Within PBEsol, Na2InPb in F-43m, no. 216 is found to have a mass per unit volume of 5.699 g cm⁻³, a ⟨dNN⟩ of 3.266 angstrom, a lattice parameter a of 7.542 angstrom and a mean distance d_avg of the 8 nearest atoms from the In site of 3.266 angstrom.
Within r2SCAN, SrLaAgSe3 in Cmcm is found to have a mass per unit volume of 5.686 g cm⁻³, a ⟨dNN⟩ of 2.786 angstrom, a lattice parameter a of 4.295 angstrom, a b of 13.91 angstrom, a c lattice constant of 11.17 angstrom and a mean distance d_avg of the 6 nearest atoms from the La site of 3.041 angstrom.